First-principles data

- Ag$_{9}$Cu (P4/m, No. 83), (110) surface plane, 18.0 Å thick film: SCAN+rVV10 vacuum work function 4.17 eV
- K5AuCl4 (C2/m), (110) surface, 12.6 Å film: DFT-PBEsol E$_{vac}$ − E$_{CBM}$ 1.66 eV
- HfNi$_{2}$Si$_{2}$ (I4/mmm, No. 139), Pd$_{\mathrm{Si}}$, dopant: Pd, 5.56%: DFT-PBEsol density of electronic states g(E) within roughly 0.4 eV on either side of the Fermi level 0.586 states/eV per atom
- double perovskite Ca$_{2}$CoTeO$_{6}$, (010) surface plane, 5.6 Å thick film: DFT-PBEsol magnetic moment 0.10 μB/atom
- ZnCdSn2As4 (I-4): MACE-MPA-0 (machine-learned potential) formation enthalpy -0.16 eV/atom
- V$_{4}$AgS$_{8}$ (I$\bar{4}$m2, No. 119): DFT-PBEsol softest optical mode frequency at q = 0 (negative if unstable) 85.91 cm^-1
- Zr4Ir4FeCoNi2Al4 (I-42m): GAM (remark: doubtful) Zr$_{2}$Ir$_{2}$CoNiAl$_{2}$–Zr$_{2}$Ir$_{2}$FeNiAl$_{2}$ mixing energy (P$\bar{4}$m2 endmembers as reference) -1.498 meV/atom
- Fr2HgF2Cl2 (I4/mmm), (001) surface, 8.0 Å film: DFT-PBEsol ionisation energy 5.50 eV
- Hf$_{2}$Ti$_{3}$Ge$_{4}$ (P2$_{1}$/c, No. 14), (010) surface plane, 3.4 Å thick film: DFT-r2SCAN surface energy 2.19 J/m²
- KLaSiSe$_{4}$ (P2$_{1}$, No. 4): TPSSh calculated maximum gap around the Fermi energy 3.014 eV, calculated gap between the highest occupied and lowest unoccupied levels 3.014 eV
- Mo, Ti$_{\mathrm{Mo}}$, on 1 of 32 sublattice sites: optB88-vdW (remark: doubtful: it includes the strain energy of another functional's geometry) energy of substitution -0.97 eV
- La8SiBi5 (I-4), neutral O interstitial, 28-atom cell: DFT-r2SCAN maximum atomic displacement in the host lattice 0.419 Å
- Mg2InCr3S8 (R-3m), P substituting for S (next to 3 Cr and 1 Mg), 1 in 16: TM (remark: not the ground state) net μ$_{spin}$ per cell 17 μB, maximum local spin moment 2.921 μB
- SrLaAg$_{2}$Ge$_{2}$ (P$\bar{3}$m1, No. 164), (11$\bar{2}$0) surface plane, 6.8 Å thick film: DFT-HSE06 vacuum work function 3.74 eV
- LaAsP (P2$_{1}$/c, No. 14), Ge$_{\mathrm{As}}$, dopant: Ge, 25%: DFT-r2SCAN lattice parameter a 4.129 Å, cell length b 6.775 Å, lattice constant c 10.79 Å, avg. dopant–NN distance (2 neighbors) 2.495 Å, relative change in volume per atom -0.776 %
- LiNbO3-type ZnTiO$_{3}$ (R3c, No. 161), Mn$_{\mathrm{Ti}}$, on 1 of 8 sublattice sites: DFT-PBEsol energy of substitution 4.39 eV